Relaxed structures from a DFT study of Cu at the coincidence interface of Ir(111) with TiN(001)

They can include metastable forms and reference structures, such as a clean host or a free molecule. Learned potentials proposed many of the starting structures, and made any amorphous part.

A periodic cell (CuIr95N44Ti44), relaxed in r2SCAN with the first 38 atoms held:
184
Lattice="-2.7187 9.4178 0 -10.8748 0 0 0.2571 1.3973 22.3014" pbc="T T T"
N -5.937 3.401 18.472
N -7.629 5.966 18.516
N -6.96 10.257 18.512
N -11.836 6.86 18.606
N -2.69 9.404 18.612
N -8.371 1.734 18.723
N -9.361 8.602 18.7
Ti -6.284 1.342 18.767
Ti -10.405 1.964 18.813
N -1.811 2.458 18.809
Ti -3.92 2.897 18.772
Ti -7.946 3.894 18.773
N -10.057 4.355 18.791
Ti -1.383 4.905 18.84
N -3.48 5.051 18.765
Ti -5.589 5.459 18.767
Ti -9.641 6.406 18.839
Ti -3.129 7.415 18.84
N -5.197 7.61 18.753
Ti -7.311 8.134 18.844
Ti -11.398 8.884 18.81
Ti -4.929 9.83 18.854
Ir -3.888 4.589 20.838
Ir -7.953 2.192 20.867
Ir -2.466 2.212 20.887
Ir -9.377 4.56 20.905
Ir -5.247 6.966 20.889
Ir -9.305 9.245 20.907
Ir -5.199 2.216 21.119
Ir -6.604 4.586 21.119
Ir -7.972 6.931 21.127
Ir -6.56 9.273 21.144
Ir -10.712 6.916 21.18
Ir -2.5 6.92 21.243
Ir -12.048 9.262 21.243
Ir -3.856 9.263 21.194
Ir -10.679 2.202 21.27
Ir -1.155 4.558 21.277
Ir -8.275 2.356 0.947
Ir -9.625 9.416 0.934
Ir -5.515 2.385 0.984
Ir -2.819 2.366 1.043
Ir -9.624 4.715 1.042
Ir -6.874 4.727 0.997
Ir -4.183 4.732 1.016
Ir -8.256 7.074 1.013
Ir -5.522 7.098 1.043
Ir -6.875 9.466 1.007
Ir -10.945 2.378 1.13
Ir -1.435 4.713 1.146
Ir -10.961 7.093 1.09
Ir -2.793 7.062 1.135
Ir -4.166 9.432 1.093
Ir -12.313 9.451 1.11
Ir -6.894 1.585 3.203
Ir -4.195 1.588 3.237
Ir -8.241 3.939 3.217
Ir -5.551 3.934 3.227
Ir -6.899 6.299 3.215
Ir -8.259 8.657 3.205
Ir -9.582 1.597 3.303
Ir -1.453 1.584 3.267
Ir -10.936 3.949 3.315
Ir -2.827 3.931 3.27
Ir -12.302 6.303 3.308
Ir -9.595 6.305 3.267
Ir -4.195 6.285 3.26
Ir -10.948 8.663 3.277
Ir -5.553 8.651 3.253
Ir -2.799 8.65 3.28
Ir -2.822 0.802 5.435
Ir -2.81 5.507 5.445
Ir -4.175 7.861 5.435
Ir -8.242 0.81 5.534
Ir -5.567 0.816 5.468
Ir -0.078 0.813 5.482
Ir -9.59 3.163 5.536
Ir -6.909 3.156 5.477
Ir -4.194 3.156 5.452
Ir -1.447 3.162 5.465
Ir -10.949 5.522 5.535
Ir -8.264 5.508 5.494
Ir -5.561 5.513 5.454
Ir -12.312 7.877 5.5
Ir -9.616 7.872 5.513
Ir -6.927 7.874 5.457
Ir -2.82 2.37 7.618
Ir -4.182 4.733 7.619
Ir -5.551 7.102 7.61
Ir -2.818 7.081 7.634
Ir -4.172 9.43 7.627
Ir -6.919 9.465 7.622
Ir -10.974 2.373 7.68
Ir -5.557 2.39 7.692
Ir -6.907 4.723 7.69
Ir -1.462 4.734 7.654
Ir -8.268 7.072 7.711
Ir -12.338 9.44 7.715
Ir -8.232 2.378 7.813
Ir -9.587 4.727 7.831
Ir -10.964 7.1 7.807
Ir -9.631 9.44 7.79
Ir -4.163 1.576 9.838
Ir -1.499 1.579 9.831
Ir -2.805 3.932 9.836
Ir -5.509 3.961 9.849
Ir -4.201 6.315 9.827
Ir -5.579 8.637 9.814
Cu -9.67 1.582 9.882
Ir -11.049 3.917 9.872
Ir -6.876 6.294 9.865
Ir -1.555 6.272 9.871
Ir -8.25 8.638 9.905
Ir -2.905 8.646 9.861
Ir -6.822 1.557 10.173
Ir -8.291 3.901 10.225
Ir -9.67 6.289 10.245
Ir -11.075 8.693 10.184
Ti -1.715 2.66 12.145
Ti -3.424 5.13 12.104
Ti -5.128 7.569 12.117
N -6.317 1.28 12.318
Ti -5.838 3.33 12.269
Ti -10.169 4.244 12.259
Ti -7.619 5.978 12.285
Ti -11.905 6.866 12.289
Ti -9.362 8.566 12.271
N -11.471 8.969 12.319
Ti -2.784 9.501 12.275
Ti -6.792 10.093 12.251
Ti -8.452 1.72 12.37
N -8.038 3.845 12.356
N -9.739 6.4 12.368
N -10.503 2.138 12.516
N -3.797 3.001 12.548
N -7.223 8.056 12.518
N -4.793 9.806 12.54
N -1.364 4.705 12.592
N -5.504 5.533 12.557
N -3.077 7.225 12.573
Ti -6.285 1.264 14.439
N -8.393 1.702 14.445
N -5.914 3.398 14.428
N -7.644 5.96 14.442
N -9.378 8.548 14.434
N -6.897 10.245 14.433
Ti -10.532 2.129 14.538
Ti -3.751 2.947 14.464
Ti -8.053 3.862 14.456
N -10.126 4.277 14.512
Ti -1.348 4.732 14.529
Ti -5.509 5.505 14.468
Ti -9.756 6.406 14.462
N -11.852 6.839 14.471
Ti -3.085 7.297 14.499
Ti -7.261 8.097 14.466
Ti -11.486 8.962 14.477
N -2.705 9.404 14.47
Ti -4.797 9.825 14.496
N -1.719 2.547 14.567
N -3.438 5.108 14.587
N -5.162 7.674 14.551
Ti -5.917 3.377 16.538
N -6.3 1.271 16.57
Ti -8.389 1.696 16.558
N -3.814 2.975 16.633
N -8.033 3.836 16.577
N -5.534 5.548 16.631
Ti -7.66 6.021 16.576
N -9.74 6.423 16.604
Ti -11.821 6.873 16.611
N -7.275 8.11 16.631
Ti -9.369 8.584 16.564
N -11.464 8.984 16.61
Ti -2.719 9.41 16.617
Ti -6.908 10.2 16.578
N -10.502 2.142 16.694
Ti -1.718 2.557 16.742
Ti -10.132 4.252 16.681
N -1.341 4.681 16.718
Ti -3.441 5.127 16.69
N -3.088 7.254 16.681
Ti -5.181 7.664 16.66
N -4.816 9.809 16.67

A periodic cell (CuIr95N44Ti44), relaxed in r2SCAN with the first 38 atoms held:
184
Lattice="-2.7187 9.4178 0 -10.8748 0 0 0.2571 1.3973 22.3014" pbc="T T T"
N -5.937 3.401 18.472
N -7.629 5.966 18.516
N -6.96 10.257 18.512
N -11.836 6.86 18.606
N -2.69 9.404 18.612
N -8.371 1.734 18.723
N -9.361 8.602 18.7
Ti -6.284 1.342 18.767
Ti -10.405 1.964 18.813
N -1.811 2.458 18.809
Ti -3.92 2.897 18.772
Ti -7.946 3.894 18.773
N -10.057 4.355 18.791
Ti -1.383 4.905 18.84
N -3.48 5.051 18.765
Ti -5.589 5.459 18.767
Ti -9.641 6.406 18.839
Ti -3.129 7.415 18.84
N -5.197 7.61 18.753
Ti -7.311 8.134 18.844
Ti -11.398 8.884 18.81
Ti -4.929 9.83 18.854
Ir -3.888 4.589 20.838
Ir -7.953 2.192 20.867
Ir -2.466 2.212 20.887
Ir -9.377 4.56 20.905
Ir -5.247 6.966 20.889
Ir -9.305 9.245 20.907
Ir -5.199 2.216 21.119
Ir -6.604 4.586 21.119
Ir -7.972 6.931 21.127
Ir -6.56 9.273 21.144
Ir -10.712 6.916 21.18
Ir -2.5 6.92 21.243
Ir -12.048 9.262 21.243
Ir -3.856 9.263 21.194
Ir -10.679 2.202 21.27
Ir -1.155 4.558 21.277
Ir -8.265 2.356 0.948
Ir -9.617 9.418 0.939
Ir -5.507 2.385 0.981
Ir -2.812 2.362 1.04
Ir -9.615 4.714 1.038
Ir -6.873 4.723 1.004
Ir -4.171 4.733 1.023
Ir -8.248 7.075 1.015
Ir -5.515 7.096 1.04
Ir -6.868 9.466 1.008
Ir -10.936 2.377 1.13
Ir -1.425 4.714 1.141
Ir -10.951 7.095 1.089
Ir -2.785 7.073 1.141
Ir -4.158 9.432 1.092
Ir -12.303 9.452 1.107
Ir -6.881 1.588 3.212
Ir -4.18 1.588 3.237
Ir -8.23 3.938 3.23
Ir -5.536 3.938 3.216
Ir -6.886 6.299 3.216
Ir -8.246 8.656 3.208
Ir -9.571 1.598 3.301
Ir -1.438 1.584 3.268
Ir -10.925 3.945 3.315
Ir -2.819 3.933 3.26
Ir -12.289 6.293 3.299
Ir -9.583 6.304 3.268
Ir -4.183 6.287 3.259
Ir -10.937 8.664 3.281
Ir -5.54 8.651 3.253
Ir -2.784 8.65 3.285
Ir -2.796 0.808 5.441
Ir -4.174 3.161 5.447
Ir -2.788 5.512 5.446
Ir -4.155 7.862 5.432
Ir -10.938 0.813 5.478
Ir -8.232 0.816 5.536
Ir -5.547 0.815 5.471
Ir -9.571 3.171 5.522
Ir -6.894 3.157 5.492
Ir -1.442 3.166 5.458
Ir -10.931 5.514 5.534
Ir -8.244 5.511 5.5
Ir -5.543 5.508 5.452
Ir -12.293 7.882 5.505
Ir -9.595 7.873 5.513
Ir -6.905 7.877 5.455
Cu -10.937 2.386 7.614
Ir -2.802 2.373 7.618
Ir -4.153 4.741 7.613
Ir -1.434 4.737 7.648
Ir -5.529 7.103 7.614
Ir -2.799 7.083 7.635
Ir -4.16 9.415 7.614
Ir -6.887 9.457 7.629
Ir -5.517 2.39 7.683
Ir -6.88 4.733 7.691
Ir -8.241 7.071 7.717
Ir -12.307 9.45 7.719
Ir -8.184 2.379 7.826
Ir -9.562 4.754 7.808
Ir -10.942 7.1 7.802
Ir -9.593 9.436 7.782
Ir -4.125 1.569 9.839
Ir -1.399 1.613 9.774
Ir -10.991 3.877 9.838
Ir -2.767 3.931 9.824
Ir -4.174 6.299 9.823
Ir -5.547 8.636 9.824
Ir -2.861 8.66 9.848
Ir -9.666 1.594 9.886
Ir -5.466 3.952 9.853
Ir -6.845 6.302 9.867
Ir -1.52 6.278 9.87
Ir -8.211 8.647 9.912
Ir -6.804 1.555 10.192
Ir -8.248 3.908 10.224
Ir -11.035 8.653 10.174
Ir -9.629 6.301 10.254
Ti -1.759 2.645 12.112
Ti -3.438 5.118 12.098
Ti -5.139 7.559 12.127
N -6.333 1.28 12.318
Ti -8.468 1.697 12.251
Ti -5.851 3.337 12.272
Ti -10.208 4.248 12.262
Ti -7.624 5.973 12.283
Ti -11.922 6.873 12.296
Ti -9.365 8.538 12.271
N -11.476 8.955 12.328
Ti -2.807 9.523 12.314
Ti -6.813 10.088 12.258
N -8.056 3.845 12.36
N -9.753 6.394 12.374
N -10.559 2.172 12.537
N -7.234 8.044 12.52
N -4.806 9.824 12.531
N -3.818 2.997 12.551
N -1.375 4.687 12.585
N -5.517 5.525 12.556
N -3.088 7.22 12.57
Ti -6.313 1.267 14.433
N -8.409 1.699 14.441
N -5.927 3.395 14.428
Ti -8.066 3.841 14.445
N -7.653 5.954 14.445
N -9.386 8.544 14.433
N -6.91 10.241 14.431
Ti -10.533 2.123 14.531
Ti -3.763 2.937 14.468
N -10.138 4.278 14.514
Ti -1.363 4.727 14.531
Ti -5.521 5.499 14.475
Ti -9.762 6.397 14.461
N -11.862 6.835 14.471
Ti -3.094 7.297 14.498
N -5.17 7.674 14.545
Ti -7.269 8.103 14.468
Ti -11.489 8.965 14.477
N -2.716 9.403 14.467
Ti -4.81 9.824 14.502
N -1.735 2.542 14.583
N -3.448 5.104 14.586
Ti -5.929 3.375 16.538
N -6.309 1.269 16.567
Ti -8.395 1.689 16.574
N -3.82 2.973 16.633
N -8.038 3.831 16.575
N -5.539 5.546 16.63
Ti -7.664 6.024 16.575
N -9.745 6.421 16.604
Ti -11.826 6.875 16.609
N -7.28 8.107 16.631
Ti -9.375 8.582 16.564
N -11.468 8.985 16.612
Ti -2.726 9.41 16.611
Ti -6.913 10.2 16.575
N -10.508 2.143 16.696
Ti -1.723 2.556 16.741
Ti -10.135 4.248 16.678
N -1.347 4.679 16.717
Ti -3.446 5.125 16.688
N -3.093 7.25 16.68
Ti -5.186 7.66 16.659
N -4.822 9.808 16.671

A periodic cell (CuIr95N44Ti44), relaxed in r2SCAN with the first 38 atoms held:
184
Lattice="-2.7187 9.4178 0 -10.8748 0 0 0.2571 1.3973 22.3014" pbc="T T T"
N -5.937 3.401 18.472
N -7.629 5.966 18.516
N -6.96 10.257 18.512
N -11.836 6.86 18.606
N -2.69 9.404 18.612
N -8.371 1.734 18.723
N -9.361 8.602 18.7
Ti -6.284 1.342 18.767
Ti -10.405 1.964 18.813
N -1.811 2.458 18.809
Ti -3.92 2.897 18.772
Ti -7.946 3.894 18.773
N -10.057 4.355 18.791
Ti -1.383 4.905 18.84
N -3.48 5.051 18.765
Ti -5.589 5.459 18.767
Ti -9.641 6.406 18.839
Ti -3.129 7.415 18.84
N -5.197 7.61 18.753
Ti -7.311 8.134 18.844
Ti -11.398 8.884 18.81
Ti -4.929 9.83 18.854
Ir -3.888 4.589 20.838
Ir -7.953 2.192 20.867
Ir -2.466 2.212 20.887
Ir -9.377 4.56 20.905
Ir -5.247 6.966 20.889
Ir -9.305 9.245 20.907
Ir -5.199 2.216 21.119
Ir -6.604 4.586 21.119
Ir -7.972 6.931 21.127
Ir -6.56 9.273 21.144
Ir -10.712 6.916 21.18
Ir -2.5 6.92 21.243
Ir -12.048 9.262 21.243
Ir -3.856 9.263 21.194
Ir -10.679 2.202 21.27
Ir -1.155 4.558 21.277
Ir -8.266 2.352 0.946
Ir -9.617 9.412 0.934
Ir -5.51 2.383 0.981
Ir -2.814 2.359 1.039
Ir -9.616 4.71 1.039
Ir -6.866 4.725 0.992
Ir -4.177 4.729 1.009
Ir -8.249 7.07 1.012
Ir -6.871 9.464 1.006
Ir -10.938 2.374 1.123
Ir -1.427 4.709 1.138
Ir -10.952 7.092 1.087
Ir -5.521 7.094 1.05
Ir -2.782 7.057 1.139
Ir -4.161 9.425 1.092
Ir -12.306 9.452 1.114
Ir -6.882 1.581 3.208
Ir -4.186 1.584 3.234
Ir -8.23 3.932 3.218
Ir -5.535 3.934 3.216
Ir -6.892 6.289 3.221
Ir -8.248 8.651 3.206
Ir -9.569 1.59 3.294
Ir -1.444 1.579 3.264
Ir -10.925 3.942 3.308
Ir -2.819 3.926 3.26
Ir -12.294 6.29 3.297
Ir -9.586 6.297 3.263
Ir -4.185 6.282 3.258
Ir -5.541 8.647 3.252
Ir -2.79 8.645 3.278
Ir -10.937 8.652 3.277
Ir -2.808 0.797 5.431
Ir -4.185 3.152 5.447
Ir -2.793 5.505 5.441
Ir -4.162 7.849 5.434
Ir -10.939 0.805 5.467
Ir -8.225 0.798 5.52
Ir -5.553 0.804 5.468
Ir -9.578 3.158 5.511
Ir -6.907 3.155 5.492
Ir -1.428 3.159 5.464
Ir -10.94 5.514 5.518
Ir -8.254 5.497 5.49
Ir -5.552 5.507 5.451
Ir -9.598 7.847 5.523
Ir -12.297 7.871 5.5
Ir -6.911 7.865 5.455
Ir -2.8 2.354 7.62
Ir -4.164 4.728 7.614
Ir -1.448 4.727 7.646
Ir -5.541 7.095 7.613
Ir -2.799 7.07 7.632
Ir -4.159 9.423 7.608
Ir -6.895 9.452 7.621
Ir -10.948 2.376 7.651
Ir -5.532 2.382 7.686
Ir -6.889 4.708 7.699
Ir -8.264 7.064 7.731
Ir -12.31 9.44 7.704
Ir -8.21 2.38 7.817
Cu -9.564 4.737 7.832
Ir -10.946 7.085 7.794
Ir -9.6 9.428 7.778
Ir -4.13 1.565 9.834
Ir -1.421 1.573 9.825
Ir -2.779 3.933 9.832
Ir -4.173 6.29 9.821
Ir -5.549 8.632 9.812
Ir -2.865 8.645 9.848
Ir -9.637 1.574 9.895
Ir -11.006 3.906 9.887
Ir -5.467 3.944 9.85
Ir -12.377 6.257 9.861
Ir -6.857 6.287 9.85
Ir -8.211 8.642 9.906
Ir -6.813 1.546 10.185
Ir -11.041 8.649 10.176
Ir -8.203 3.89 10.27
Ir -9.616 6.322 10.263
Ti -1.729 2.689 12.097
Ti -3.438 5.127 12.105
Ti -5.129 7.568 12.117
N -6.331 1.286 12.322
Ti -8.47 1.715 12.279
Ti -5.844 3.338 12.277
Ti -10.185 4.265 12.269
Ti -7.623 5.978 12.299
Ti -11.923 6.876 12.298
Ti -9.364 8.552 12.259
N -11.471 8.957 12.332
Ti -2.797 9.547 12.268
Ti -6.8 10.097 12.255
N -8.058 3.855 12.381
N -9.748 6.388 12.381
N -7.231 8.056 12.514
N -4.799 9.822 12.535
N -10.561 2.194 12.566
N -3.809 3.007 12.553
N -1.379 4.71 12.598
N -5.514 5.532 12.555
N -3.082 7.224 12.571
Ti -6.306 1.265 14.438
N -8.408 1.704 14.45
N -5.921 3.4 14.43
N -7.648 5.964 14.448
N -9.383 8.55 14.433
N -6.903 10.248 14.43
Ti -10.53 2.124 14.537
Ti -3.755 2.942 14.467
Ti -8.061 3.849 14.452
N -10.136 4.286 14.53
Ti -1.356 4.74 14.538
Ti -5.516 5.505 14.475
Ti -9.759 6.415 14.464
N -11.858 6.842 14.474
Ti -3.094 7.306 14.497
N -5.167 7.679 14.546
Ti -7.258 8.106 14.467
Ti -11.493 8.969 14.479
N -2.711 9.412 14.467
Ti -4.802 9.834 14.497
N -1.733 2.551 14.59
N -3.446 5.112 14.592
Ti -5.923 3.376 16.539
N -6.306 1.272 16.569
Ti -8.392 1.692 16.578
N -3.818 2.976 16.634
N -8.036 3.835 16.577
N -5.537 5.549 16.631
Ti -7.662 6.027 16.576
N -9.743 6.425 16.606
Ti -11.826 6.88 16.611
N -7.279 8.111 16.63
Ti -9.37 8.588 16.567
N -11.467 8.988 16.612
Ti -2.727 9.407 16.621
Ti -6.912 10.201 16.576
N -10.507 2.147 16.7
Ti -1.722 2.561 16.746
Ti -10.134 4.253 16.687
N -1.345 4.682 16.721
Ti -3.445 5.131 16.689
N -3.091 7.256 16.68
Ti -5.183 7.665 16.659
N -4.82 9.81 16.67

A periodic cell (CuIr95N44Ti44), relaxed in r2SCAN with the first 38 atoms held:
184
Lattice="-2.7187 9.4178 0 -10.8748 0 0 0.2571 1.3973 22.3014" pbc="T T T"
N -5.937 3.401 18.472
N -7.629 5.966 18.516
N -6.96 10.257 18.512
N -11.836 6.86 18.606
N -2.69 9.404 18.612
N -8.371 1.734 18.723
N -9.361 8.602 18.7
Ti -6.284 1.342 18.767
Ti -10.405 1.964 18.813
N -1.811 2.458 18.809
Ti -3.92 2.897 18.772
Ti -7.946 3.894 18.773
N -10.057 4.355 18.791
Ti -1.383 4.905 18.84
N -3.48 5.051 18.765
Ti -5.589 5.459 18.767
Ti -9.641 6.406 18.839
Ti -3.129 7.415 18.84
N -5.197 7.61 18.753
Ti -7.311 8.134 18.844
Ti -11.398 8.884 18.81
Ti -4.929 9.83 18.854
Ir -3.888 4.589 20.838
Ir -7.953 2.192 20.867
Ir -2.466 2.212 20.887
Ir -9.377 4.56 20.905
Ir -5.247 6.966 20.889
Ir -9.305 9.245 20.907
Ir -5.199 2.216 21.119
Ir -6.604 4.586 21.119
Ir -7.972 6.931 21.127
Ir -6.56 9.273 21.144
Ir -10.712 6.916 21.18
Ir -2.5 6.92 21.243
Ir -12.048 9.262 21.243
Ir -3.856 9.263 21.194
Ir -10.679 2.202 21.27
Ir -1.155 4.558 21.277
Ir -9.615 9.411 0.936
Ir -8.265 2.353 0.953
Ir -5.507 2.381 0.982
Ir -2.809 2.357 1.043
Ir -9.613 4.707 1.038
Ir -6.866 4.723 0.995
Ir -4.175 4.727 1.01
Ir -8.248 7.068 1.015
Ir -5.514 7.094 1.043
Ir -6.869 9.461 1.009
Ir -10.938 2.371 1.133
Ir -1.425 4.706 1.144
Ir -10.951 7.09 1.088
Ir -2.785 7.059 1.133
Ir -12.304 9.447 1.108
Ir -4.157 9.426 1.095
Ir -6.879 1.58 3.202
Ir -4.183 1.58 3.237
Ir -8.226 3.937 3.232
Ir -5.53 3.93 3.214
Ir -6.885 6.29 3.217
Ir -8.245 8.649 3.212
Ir -9.562 1.587 3.307
Ir -1.443 1.574 3.272
Ir -10.925 3.938 3.313
Ir -2.819 3.926 3.264
Ir -12.288 6.287 3.3
Ir -9.583 6.295 3.262
Ir -4.18 6.279 3.26
Ir -5.539 8.642 3.253
Ir -2.784 8.64 3.282
Ir -10.936 8.651 3.273
Ir -2.809 0.79 5.438
Ir -2.792 5.501 5.446
Ir -4.157 7.852 5.435
Ir -10.938 0.803 5.476
Ir -8.226 0.798 5.513
Ir -5.546 0.801 5.477
Ir -6.89 3.142 5.484
Ir -4.18 3.145 5.454
Ir -9.572 3.157 5.529
Ir -1.432 3.154 5.462
Ir -10.93 5.515 5.531
Ir -8.242 5.498 5.493
Ir -5.544 5.5 5.454
Ir -12.291 7.868 5.505
Ir -9.593 7.859 5.517
Ir -6.907 7.865 5.461
Ir -2.794 2.357 7.617
Ir -4.159 4.724 7.616
Ir -5.537 7.093 7.62
Ir -2.798 7.066 7.635
Ir -4.158 9.417 7.613
Ir -10.948 2.371 7.662
Ir -5.526 2.359 7.7
Ir -6.887 4.705 7.693
Ir -1.437 4.721 7.654
Ir -8.238 7.058 7.713
Ir -12.302 9.43 7.718
Ir -6.895 9.444 7.651
Ir -8.204 2.365 7.829
Ir -9.566 4.732 7.814
Ir -10.929 7.095 7.817
Ir -9.597 9.427 7.754
Ir -4.121 1.573 9.849
Ir -1.431 1.572 9.832
Ir -2.782 3.91 9.839
Ir -4.181 6.288 9.825
Ir -5.523 8.621 9.807
Ir -9.639 1.542 9.907
Ir -11.01 3.899 9.876
Ir -5.474 3.94 9.86
Ir -1.522 6.25 9.87
Ir -6.84 6.278 9.858
Cu -8.213 8.601 9.859
Ir -2.867 8.634 9.862
Ir -6.796 1.494 10.162
Ir -8.231 3.885 10.242
Ir -11.056 8.62 10.167
Ir -9.63 6.271 10.25
Ti -1.738 2.675 12.134
Ti -3.439 5.127 12.103
Ti -5.135 7.579 12.126
N -6.321 1.271 12.299
Ti -8.461 1.712 12.263
Ti -5.85 3.338 12.279
Ti -10.191 4.252 12.285
Ti -7.64 5.994 12.263
Ti -11.922 6.871 12.294
N -11.474 8.956 12.334
Ti -2.793 9.553 12.274
Ti -6.806 10.134 12.26
N -8.046 3.85 12.362
N -9.751 6.4 12.367
Ti -9.372 8.567 12.36
N -7.286 8.112 12.475
N -4.801 9.831 12.54
N -10.557 2.198 12.564
N -3.81 3.007 12.556
N -1.377 4.708 12.599
N -5.516 5.542 12.551
N -3.087 7.224 12.569
Ti -6.306 1.272 14.44
N -8.407 1.704 14.446
N -5.923 3.404 14.427
Ti -8.058 3.859 14.448
N -7.65 5.972 14.434
N -9.393 8.551 14.429
N -6.905 10.255 14.435
Ti -10.524 2.127 14.539
Ti -3.762 2.953 14.474
N -10.134 4.288 14.521
Ti -1.359 4.74 14.538
Ti -5.525 5.506 14.463
Ti -9.759 6.408 14.46
N -11.861 6.844 14.474
Ti -3.101 7.303 14.494
N -5.176 7.683 14.529
Ti -7.243 8.091 14.466
Ti -11.508 8.97 14.475
N -2.713 9.414 14.468
Ti -4.804 9.843 14.496
N -1.733 2.554 14.587
N -3.449 5.113 14.59
Ti -5.929 3.376 16.536
Ti -9.369 8.589 16.542
N -6.308 1.273 16.57
Ti -8.392 1.696 16.577
N -3.819 2.979 16.635
N -8.036 3.835 16.575
N -5.539 5.552 16.629
Ti -7.663 6.026 16.574
N -9.744 6.423 16.602
Ti -11.83 6.876 16.612
N -7.283 8.114 16.623
N -11.471 8.989 16.61
Ti -2.73 9.409 16.621
Ti -6.917 10.197 16.573
N -10.508 2.147 16.699
Ti -1.723 2.564 16.745
Ti -10.133 4.254 16.683
N -1.347 4.683 16.721
Ti -3.448 5.134 16.69
N -3.094 7.257 16.679
Ti -5.187 7.665 16.657
N -4.821 9.81 16.669

A periodic cell (CuIr95N44Ti44), relaxed in r2SCAN with the first 38 atoms held:
184
Lattice="-2.7187 9.4178 0 -10.8748 0 0 0.2571 1.3973 22.3014" pbc="T T T"
N -5.937 3.401 18.472
N -7.629 5.966 18.516
N -6.96 10.257 18.512
N -11.836 6.86 18.606
N -2.69 9.404 18.612
N -8.371 1.734 18.723
N -9.361 8.602 18.7
Ti -6.284 1.342 18.767
Ti -10.405 1.964 18.813
N -1.811 2.458 18.809
Ti -3.92 2.897 18.772
Ti -7.946 3.894 18.773
N -10.057 4.355 18.791
Ti -1.383 4.905 18.84
N -3.48 5.051 18.765
Ti -5.589 5.459 18.767
Ti -9.641 6.406 18.839
Ti -3.129 7.415 18.84
N -5.197 7.61 18.753
Ti -7.311 8.134 18.844
Ti -11.398 8.884 18.81
Ti -4.929 9.83 18.854
Ir -3.888 4.589 20.838
Ir -7.953 2.192 20.867
Ir -2.466 2.212 20.887
Ir -9.377 4.56 20.905
Ir -5.247 6.966 20.889
Ir -9.305 9.245 20.907
Ir -5.199 2.216 21.119
Ir -6.604 4.586 21.119
Ir -7.972 6.931 21.127
Ir -6.56 9.273 21.144
Ir -10.712 6.916 21.18
Ir -2.5 6.92 21.243
Ir -12.048 9.262 21.243
Ir -3.856 9.263 21.194
Ir -10.679 2.202 21.27
Ir -1.155 4.558 21.277
Ir -9.613 9.41 0.933
Ir -8.262 2.349 0.95
Ir -5.503 2.38 0.98
Ir -2.807 2.356 1.042
Ir -9.612 4.706 1.034
Ir -6.861 4.723 0.992
Ir -4.172 4.726 1.01
Ir -8.245 7.068 1.012
Ir -5.511 7.093 1.04
Ir -6.864 9.462 1.004
Ir -10.935 2.371 1.122
Ir -1.422 4.705 1.141
Ir -10.949 7.089 1.086
Ir -2.783 7.059 1.131
Ir -12.302 9.446 1.106
Ir -4.155 9.426 1.092
Ir -6.876 1.578 3.201
Ir -4.179 1.577 3.236
Ir -8.223 3.931 3.216
Ir -5.528 3.93 3.212
Ir -6.882 6.287 3.213
Ir -8.24 8.647 3.199
Ir -5.534 8.639 3.25
Ir -9.563 1.59 3.291
Ir -1.434 1.574 3.267
Ir -10.92 3.94 3.312
Ir -2.816 3.922 3.259
Ir -12.288 6.284 3.292
Ir -9.577 6.292 3.256
Ir -4.178 6.277 3.257
Ir -2.781 8.64 3.276
Ir -10.933 8.652 3.273
Ir -2.801 0.789 5.432
Ir -4.172 3.145 5.449
Ir -5.541 5.497 5.45
Ir -2.789 5.496 5.441
Ir -4.15 7.848 5.432
Ir -10.934 0.799 5.467
Ir -8.216 0.796 5.518
Ir -5.537 0.801 5.453
Ir -6.889 3.143 5.476
Ir -1.43 3.146 5.454
Ir -9.567 3.15 5.521
Ir -10.929 5.506 5.513
Ir -8.239 5.494 5.493
Ir -12.29 7.865 5.494
Ir -9.586 7.856 5.496
Ir -6.901 7.86 5.454
Ir -2.787 2.352 7.625
Ir -4.155 4.721 7.614
Ir -1.429 4.712 7.646
Ir -5.524 7.083 7.611
Ir -2.786 7.065 7.641
Ir -4.151 9.411 7.612
Ir -6.887 9.453 7.624
Ir -10.943 2.365 7.657
Ir -5.522 2.37 7.676
Ir -6.88 4.703 7.69
Ir -10.941 7.061 7.736
Ir -8.246 7.06 7.717
Ir -12.299 9.423 7.699
Ir -9.575 9.416 7.734
Ir -8.198 2.352 7.831
Ir -9.561 4.723 7.816
Ir -4.135 1.558 9.831
Ir -1.41 1.558 9.837
Ir -5.475 3.924 9.849
Ir -2.779 3.933 9.835
Ir -4.166 6.269 9.824
Ir -5.544 8.625 9.813
Ir -9.628 1.527 9.904
Ir -11.012 3.89 9.875
Ir -12.385 6.256 9.87
Ir -6.852 6.284 9.86
Cu -10.998 8.621 9.928
Ir -8.206 8.625 9.906
Ir -2.872 8.619 9.857
Ir -6.844 1.531 10.191
Ir -9.642 6.315 10.246
Ir -8.248 3.892 10.256
Ti -1.739 2.662 12.131
Ti -3.434 5.122 12.11
Ti -5.113 7.58 12.119
Ti -2.751 9.529 12.248
Ti -6.81 10.095 12.24
N -6.341 1.287 12.316
Ti -8.481 1.69 12.271
Ti -5.866 3.341 12.276
Ti -10.203 4.263 12.286
Ti -7.632 6.013 12.281
Ti -11.933 6.911 12.281
Ti -9.424 8.585 12.284
N -8.051 3.86 12.373
N -9.763 6.421 12.361
N -7.231 8.067 12.506
N -11.495 8.973 12.47
N -4.803 9.822 12.544
N -10.559 2.199 12.573
N -3.815 3.008 12.554
N -1.38 4.702 12.598
N -5.518 5.542 12.555
N -3.085 7.234 12.578
Ti -6.314 1.271 14.442
N -5.928 3.404 14.428
Ti -8.066 3.86 14.441
N -7.656 5.974 14.442
N -9.387 8.556 14.434
N -6.91 10.249 14.431
N -8.413 1.713 14.466
Ti -10.535 2.13 14.541
Ti -3.767 2.945 14.464
N -10.14 4.294 14.523
Ti -1.36 4.744 14.534
Ti -5.523 5.515 14.467
Ti -9.766 6.425 14.455
N -11.865 6.844 14.483
Ti -3.097 7.302 14.505
N -5.17 7.682 14.548
Ti -7.269 8.113 14.459
Ti -11.514 8.983 14.502
N -2.721 9.417 14.487
Ti -4.803 9.836 14.486
N -1.737 2.551 14.587
N -3.45 5.116 14.589
Ti -5.927 3.385 16.538
N -6.308 1.275 16.57
Ti -8.393 1.696 16.59
N -3.821 2.978 16.634
N -8.038 3.839 16.576
N -5.541 5.551 16.63
Ti -7.664 6.029 16.577
N -9.745 6.427 16.604
Ti -11.827 6.882 16.619
N -7.279 8.114 16.628
Ti -9.374 8.588 16.566
N -11.469 8.991 16.642
Ti -2.73 9.409 16.633
Ti -6.915 10.204 16.579
N -10.509 2.15 16.703
Ti -1.726 2.562 16.747
Ti -10.135 4.259 16.684
N -1.348 4.684 16.721
Ti -3.448 5.129 16.69
N -3.094 7.257 16.684
Ti -5.189 7.668 16.66
N -4.823 9.812 16.672
